| Compound | Symmetry | System | Theory | Remark | Result |
|---|---|---|---|---|---|
| Sr2GaWO6 | P2_1/c | - | r2SCAN+U | without LO-TO splitting | maximum zone-center phonon frequency (no LO-TO splitting) 850 cm^-1 |
| PtAsS4 | C2/m | evaluated at temperature T = 600 K | r2SCAN+rVV10 | - | median mean free path of heat-carrying phonons 13 nm; median speed of heat-carrying phonons 2.8 km/s; median lifetime of the phonons responsible for heat conduction 4.3 ps |
| γ-lithium metaborate | - | - | DFT (r2SCAN) | signs depend on the cell's orientation | piezoelectric constant d14 0.4 pC/N; piezoelectric constant d36 11.4 pC/N |
| Bi3InO6 | R-3 | hole-type charge carriers | r2SCAN + spin-orbit coupling | - | S (900 K, doping 1e+18 cm⁻³) 818 uV/K; S (900 K, doping 1e+19 cm⁻³) 620 uV/K; S (900 K, doping 1e+20 cm⁻³) 421 uV/K; S (900 K, doping 1e+21 cm⁻³) 223 uV/K |
| Ni7PtSi8 | P-1 | evaluated at temperature T = 300 K | DFT (r2SCAN) | - | frequency at 50% cumulative lattice thermal conductivity for 100 nm grains 67 cm^-1; frequency at 90% cumulative lattice thermal conductivity for 100 nm grains 145 cm^-1 |
| In2Te5 | I4/m | - | r2SCAN + spin-orbit coupling | The undoped crystal's own electrons and holes change the coefficient by 10 μV/K or more up to 10¹⁸ per cm³ at 900 K, and the second set's often at heavier doping and lower temperature too. Those values hang on the gap, and on giving electrons and holes the same relaxation time. r2SCAN usually makes a gap too narrow. HSE06 gives these bands a gap of 1.45 eV | intrinsic electron or hole concentration at 600 K 1.7e+15 per cm³; intrinsic electron or hole concentration at 900 K 1.6e+17 per cm³ |
| CsYbCl3 | Pm-3m | - | r2SCAN+rVV10 and r2SCAN | - | Fröhlich polaron constant α of conduction electrons 3.53; electron polaron binding energy 65 meV; electron effective mass including polaronic renormalisation 0.81 mₑ; hole Fröhlich parameter αh 15.8; average LO phonon energy 18 meV |
| Zn2TiO4 | P4322 | - | DFT (r2SCAN) | - | Fröhlich polaron constant α of conduction electrons 3.07; electron polaron binding energy 237 meV; electron effective mass including polaronic renormalisation 3.7 mₑ; hole Fröhlich parameter αh 3.52; hole polaron binding energy 273 meV; effective mass of the hole polaron 6.6 mₑ |
| RuSbO4 | I4_1md | - | DFT (r2SCAN) | - | Ru root mean square displacement (1D RMSD) at 0 K 0.028 Å; Sb root mean square displacement (1D RMSD) at 0 K 0.028 Å; O root mean square displacement (1D RMSD) at 0 K 0.052 Å |
| Na2ZnB6O11 | C2/c | - | DFT (r2SCAN) | - | root mean square displacement (RMSD) of B along the crystallographic a axis at 298 K 0.103 Å; B rms displacement from equilibrium along b, ⟨u_b²⟩^(1/2), at 298 K 0.097 Å; root-mean-square displacement of boron along the c axis at 298 K 0.085 Å; root mean square displacement (RMSD) of O along the crystallographic a axis at 298 K 0.131 Å; O rms displacement from equilibrium along b, ⟨u_b²⟩^(1/2), at 298 K 0.114 Å; root-mean-square displacement of oxygen along the c axis at 298 K 0.091 Å |
| La2GeNbN5 | Cmc2_1 | - | DFT (r2SCAN) | has imaginary modes | minimum phonon frequency (negative if imaginary) -73 cm^-1; highest phonon frequency ω_max 829 cm^-1; frequency of the highest longitudinal optical (LO) mode at the Γ point 828 cm^-1 |
| BaInGeF | P4/nmm | evaluated at temperature T = 300 K | r2SCAN+rVV10 | - | median mean free path of heat-carrying phonons 25 nm; median speed of heat-carrying phonons 1.9 km/s; median lifetime of the phonons responsible for heat conduction 11 ps |